Simulation summary

- monoclinic AsPb (#12), under uniaxial strain of -4.5% in the [001] direction: optB88-vdW density of states within about 0.4 eV of the Fermi energy 0.207 states/eV per atom
- monoclinic Co2Nb3Rh (#8): vdW-DF-C09 density of states within about 0.4 eV of the Fermi energy 1.085 states/eV per atom
- monoclinic Cu2NbSn4Zr (#8): GGA-PBEsol density of states within about 0.4 eV of the Fermi energy 0.336 states/eV per atom
- trigonal Ag2Cu7Sn3 (#156): r²SCAN density of states within about 0.4 eV of the Fermi energy 0.214 states/eV per atom
- trigonal AlAs2Ga2N (#156), at the lattice parameters of Ga2AlNP2: HSE06 density of states within about 0.4 eV of the Fermi energy 0.046 states/eV per atom
- cubic Ge6Ir7Y4 (#229): vdW-DF3-opt1 density of states within about 0.4 eV of the Fermi energy 0.384 states/eV per atom
- orthorhombic Au4Ge2MnNiS8 (#38): GGA-PBEsol density of states within about 0.4 eV of the Fermi energy 0.388 states/eV per atom, spin polarisation near the Fermi level 12.26 %, largest atomic spin magnetic moment 4.013 μ_B
- orthorhombic Al2MoTi3 (#65), (100)-plane biaxial strain: -3%: r²SCAN density of states within about 0.4 eV of the Fermi energy 0.579 states/eV per atom, energy difference ΔE with respect to the unstrained lattice 30.29 meV atom⁻¹, ⟨σ∥⟩ (tension positive) -10.23 GPa
- trigonal ordered In2.5Al0.5N2P (#156), under uniaxial strain of +1% in the [11-20] direction: r²SCAN density of states within about 0.4 eV of the Fermi energy 0.078 states/eV per atom, energy difference ΔE with respect to the unstrained lattice 0.487 meV atom⁻¹, tension-positive uniaxial stress 1.002 GPa
- cubic FeGa4Mn4Ni4Ru3 (#215), +1.5% strain along the [111] axis, no transverse cell relaxation: GGA-PBEsol density of states within about 0.4 eV of the Fermi energy 0.698 states/eV per atom, spin polarisation near the Fermi level 50.05 %, largest atomic spin magnetic moment 3.039 μ_B, energy difference ΔE with respect to the unstrained lattice 3.102 meV atom⁻¹, tension-positive uniaxial stress 5.332 GPa
- rhombohedral CoS6Ti3 (#146), R3 ordered phase, 50% dissimilar pairs: GGA-PBEsol density of states within about 0.4 eV of the Fermi energy 0.616 states/eV per atom, spin polarisation near the Fermi level 5.60 %, largest atomic spin magnetic moment 0.864 μ_B, E − E(R-3 ordering) 67.14 meV atom⁻¹
- monoclinic ordered La4PtSeTe0.5S1.5 (#12), (100)-plane biaxial strain: -0.75%: r²SCAN density of states within about 0.4 eV of the Fermi energy 0.643 states/eV per atom, energy difference ΔE with respect to the unstrained lattice 1.590 meV atom⁻¹, ⟨σ∥⟩ (tension positive) -1.291 GPa